crystal  theory  remark  breaking Mo-I bond distance at the TS [Å]  magnitude of the imaginary frequency at the transition state in the rigid-slab approximation [cm⁻¹]  Bader charge on the adsorbate in the transition state (net) [e]  zero-point energy correction to the forward activation energy [eV]
elementary step MoNI3* → MoNI2* + I* on β-Mo2N(001) (Mo/N termination)  rev-vdW-DF2  the program warned about an electronic state  3.31  45  -1.52  -0.01
dissociation of adsorbed MoI3 into adsorbed MoI2 and I on Mo(111)  rev-vdW-DF2  -  4.22  36  -1.21  -0.01
MoOI2* dissociation to MoOI* + I* over the hexagonal MoSi2(10-11) surface with Si termination  rev-vdW-DF2  the barrier may be too low, as DFT didn't follow the whole path  3.55  17  -1.46  0.00